DFT results

Ge4SSe6Te (P3m1, trigonal) was studied in r²SCAN+D3(BJ), where its mass per unit volume equals 5.556 g/cm3, its average distance from each atom to its closest neighbor equals 2.559 Å, its a-axis lattice constant equals 3.578 Å, its lattice parameter c equals 24.91 Å and its mean Ge-site bond distance (CN = 6) equals 2.578 Å.

Within r²SCAN, CuZrN2 (P3m1, trigonal) is found to have a mass per unit volume of 6.356 g/cm3, an average distance from each atom to its closest neighbor of 2.015 Å, an a-axis lattice constant of 3.269 Å, a lattice parameter c of 5.159 Å and a mean Cu-site bond distance (CN = 4) of 2.047 Å.

AuAlO2 (I-42d, tetragonal) was studied in r²SCAN, where its mass per unit volume equals 8.250 g/cm3, its average distance from each atom to its closest neighbor equals 1.926 Å, its a-axis lattice constant equals 4.979 Å, its lattice parameter c equals 8.312 Å and its mean Au-site bond distance (CN = 4) equals 2.430 Å.

Tl4CdHgS4 (P2/m, monoclinic) was studied in GGA-PBEsol, where its mass per unit volume equals 7.865 g/cm3, its average distance from each atom to its closest neighbor equals 2.588 Å, its a-axis lattice constant equals 5.970 Å, its lattice parameter b equals 3.897 Å, its lattice parameter c equals 11.42 Å and its angle between the a and c axes of the conventional cell equals 91.02 °.

Au12Zn3Sn (P4/mmm, tetragonal) was studied in GGA-PBEsol, where its mass per unit volume equals 16.56 g/cm3, its average distance from each atom to its closest neighbor equals 2.828 Å, its a-axis lattice constant equals 4.053 Å, its lattice parameter c equals 16.35 Å and its mean Au-site bond distance (CN = 12) equals 2.875 Å.

MoCu2B4 (Immm, orthorhombic) was studied in r²SCAN, where its mass per unit volume equals 7.101 g/cm3, its average distance from each atom to its closest neighbor equals 1.950 Å, its a-axis lattice constant equals 3.041 Å, its lattice parameter b equals 3.201 Å, its lattice parameter c equals 12.79 Å and its mean Cu-site bond distance (CN = 7) equals 2.272 Å.

Within GGA-PBEsol, MnAlSi (P4/nmm, tetragonal) is found to have a mass per unit volume of 4.460 g/cm3, an average distance from each atom to its closest neighbor of 2.428 Å, an a-axis lattice constant of 3.788 Å, a lattice parameter c of 5.709 Å and a mean Si-site bond distance (CN = 9) of 2.539 Å.

Within r²SCAN+rVV10, Bi2GaSbTe6 (Pm, monoclinic) is found to have a mass per unit volume of 6.998 g/cm3, an average distance from each atom to its closest neighbor of 2.932 Å, an a-axis lattice constant of 7.423 Å, a lattice parameter b of 4.243 Å, a lattice parameter c of 10.58 Å and an angle between the a and c axes of the conventional cell of 101.8 °.

Within GGA-PBEsol, MnCdNi2 (I4/mmm, tetragonal) is found to have a mass per unit volume of 9.068 g/cm3, an average distance from each atom to its closest neighbor of 2.596 Å, an a-axis lattice constant of 3.900 Å, a lattice parameter c of 6.855 Å and a mean Ni-site bond distance (CN = 12) of 2.650 Å.

Within r²SCAN, LiYbSi (P-6m2) is found to have a mass per unit volume of 5.633 g/cm3, an average distance from each atom to its closest neighbor of 2.765 Å, an a-axis lattice constant of 4.581 Å, a lattice parameter c of 10.13 Å and a mean Si-site bond distance (CN = 3) of 2.662 Å.

SnTiO4 (Cc, monoclinic) was studied in r²SCAN, where its mass per unit volume equals 2.671 g/cm3, its average distance from each atom to its closest neighbor equals 1.829 Å, its a-axis lattice constant equals 10.02 Å, its lattice parameter b equals 5.942 Å, its lattice parameter c equals 10.19 Å and its angle between the a and c axes of the conventional cell equals 109.1 °.

In experiments on SnTe (Fm-3m), the density is 6.5 g/cm³. Within r²SCAN, SnTe (F-43m, cubic) is found to have a mass per unit volume of 4.440 g/cm3, an average distance from each atom to its closest neighbor of 3.104 Å, an a-axis lattice constant of 7.169 Å and a closest interatomic contact involving tin of 3.104 Å.

As measured, SnO2 (cassiterite, P42/mnm) has a density of 6.99 g/cm³ (pure material). Within r²SCAN, SnO2 (Fd-3m, cubic) is found to have a mass per unit volume of 5.596 g/cm3, an average distance from each atom to its closest neighbor of 2.100 Å, an a-axis lattice constant of 8.944 Å and a mean O-site bond distance (CN = 3) of 2.100 Å.

RuTeCl (P1, triclinic) was studied in r²SCAN+rVV10, where its mass per unit volume equals 6.322 g/cm3, its average distance from each atom to its closest neighbor equals 2.458 Å, its a-axis lattice constant equals 6.239 Å, its lattice parameter b equals 6.908 Å and its lattice parameter c equals 7.410 Å.

Within r²SCAN, NbPt6Zn (Amm2, orthorhombic) is found to have a mass per unit volume of 18.09 g/cm3, an average distance from each atom to its closest neighbor of 2.746 Å, an a-axis lattice constant of 7.844 Å, a lattice parameter b of 5.581 Å and a lattice parameter c of 16.71 Å.

Within r²SCAN+rVV10, Ti3SSe2Te3 (P3m1, trigonal) is found to have a mass per unit volume of 5.409 g/cm3, an average distance from each atom to its closest neighbor of 2.620 Å, an a-axis lattice constant of 3.635 Å, a lattice parameter c of 19.22 Å and an average distance from the Ti site to its first coordination shell of 2.610 Å.

Within r²SCAN, Sc5AsO4 (Immm, orthorhombic) is found to have a mass per unit volume of 4.650 g/cm3, an average distance from each atom to its closest neighbor of 2.255 Å, an a-axis lattice constant of 3.276 Å, a lattice parameter b of 4.803 Å, a lattice parameter c of 16.51 Å and a mean O-site bond distance (CN = 6) of 2.320 Å.

LiZrPt2 (P4/mmm, tetragonal) was studied in GGA-PBEsol, where its mass per unit volume equals 12.82 g/cm3, its average distance from each atom to its closest neighbor equals 2.721 Å, its a-axis lattice constant equals 3.348 Å, its lattice parameter c equals 5.642 Å and its mean Zr-site bond distance (CN = 12) equals 2.889 Å.

Within r²SCAN, SrLaVO4 (Cmcm) is found to have a mass per unit volume of 6.024 g/cm3, an average distance from each atom to its closest neighbor of 2.116 Å, an a-axis lattice constant of 5.454 Å, a lattice parameter b of 12.62 Å, a lattice parameter c of 5.471 Å and a closest interatomic contact involving vanadium of 1.931 Å.

Within r²SCAN+D3(BJ), C2H4Sb4 (Cc) (at 1.5 GPa) is found to have a mass per unit volume of 5.116 g/cm3, an average distance from each atom to its closest neighbor of 1.673 Å, a distance from antimony to the closest atom in its first coordination shell of 1.802 Å, a distance from Sb to its farthest first-shell neighbor of 3.061 Å and a volume change of -16.23 %.

Within r²SCAN, Pb7Sn2 (P-31m, trigonal) is found to have a mass per unit volume of 10.24 g/cm3, an average distance from each atom to its closest neighbor of 3.441 Å, an a-axis lattice constant of 6.073 Å, a lattice parameter c of 8.573 Å and a mean Pb-site bond distance (CN = 12) of 3.513 Å.

Within HSE06+D3, C9H11NS3 (P1, triclinic) is found to have a mass per unit volume of 1.375 g/cm3, an average distance from each atom to its closest neighbor of 1.191 Å, an a-axis lattice constant of 5.110 Å, a lattice parameter b of 7.036 Å, a lattice parameter c of 8.032 Å and an average distance from the S site to its first coordination shell of 1.629 Å.

RaO (P63mc, hexagonal) was studied in GGA-PBEsol, where its mass per unit volume equals 7.284 g/cm3, its average distance from each atom to its closest neighbor equals 2.630 Å, its a-axis lattice constant equals 4.446 Å, its lattice parameter c equals 6.445 Å and its closest interatomic contact involving radium equals 2.630 Å.

Within r²SCAN, Cd2Y4Au4ZnAgIn6 (Imm2, orthorhombic) is found to have a mass per unit volume of 9.264 g/cm3, an average distance from each atom to its closest neighbor of 2.897 Å, an a-axis lattice constant of 7.580 Å, a lattice parameter b of 13.57 Å, a lattice parameter c of 7.775 Å and a mean Cd-site bond distance (CN = 11) of 3.184 Å.

Mn5Si2Al (I4/mmm, tetragonal) was studied in GGA-PBEsol, where its mass per unit volume equals 6.714 g/cm3, its average distance from each atom to its closest neighbor equals 2.404 Å, its a-axis lattice constant equals 4.003 Å, its lattice parameter c equals 11.05 Å and its mean Si-site bond distance (CN = 12) equals 2.527 Å.

Within GGA-PBEsol, RhCo3Ni (Imm2) is found to have a mass per unit volume of 10.13 g/cm3, an average distance from each atom to its closest neighbor of 2.418 Å, an a-axis lattice constant of 2.532 Å, a lattice parameter b of 3.496 Å, a lattice parameter c of 12.54 Å and a mean Rh-site bond distance (CN = 12) of 2.539 Å.

Within r²SCAN, Co4AgPd (P4/mmm, tetragonal) is found to have a mass per unit volume of 9.795 g/cm3, an average distance from each atom to its closest neighbor of 2.493 Å, an a-axis lattice constant of 2.632 Å, a lattice parameter c of 11.01 Å and a mean Pd-site bond distance (CN = 12) of 2.647 Å.

Within GGA-PBEsol, InAlPSb (P-4m2) is found to have a mass per unit volume of 4.527 g/cm3, an average distance from each atom to its closest neighbor of 2.540 Å, an a-axis lattice constant of 4.235 Å, a lattice parameter c of 12.05 Å and a mean Al-site bond distance (CN = 4) of 2.541 Å.

Within GGA-PBEsol, Sr5La (P4/mmm, tetragonal) is found to have a mass per unit volume of 3.320 g/cm3, an average distance from each atom to its closest neighbor of 3.981 Å, an a-axis lattice constant of 4.055 Å, a lattice parameter c of 17.55 Å and a mean La-site bond distance (CN = 8) of 3.907 Å.

Within r²SCAN, LaHfPO6 (P312, trigonal) is found to have a mass per unit volume of 6.508 g/cm3, an average distance from each atom to its closest neighbor of 1.844 Å, an a-axis lattice constant of 5.081 Å, a lattice parameter c of 5.073 Å and a mean P-site bond distance (CN = 6) of 1.727 Å.

CaIrAlO6 (P-31c, trigonal) was studied in r²SCAN, where its mass per unit volume equals 5.375 g/cm3, its average distance from each atom to its closest neighbor equals 1.942 Å, its a-axis lattice constant equals 5.012 Å, its lattice parameter c equals 10.09 Å and its mean Ca-site bond distance (CN = 6) equals 2.366 Å.

Within r²SCAN, Sr2In2Bi (Cmmm, orthorhombic) is found to have a mass per unit volume of 6.262 g/cm3, an average distance from each atom to its closest neighbor of 3.206 Å, an a-axis lattice constant of 4.810 Å, a lattice parameter b of 16.44 Å, a lattice parameter c of 4.117 Å and a mean In-site bond distance (CN = 9) of 3.366 Å.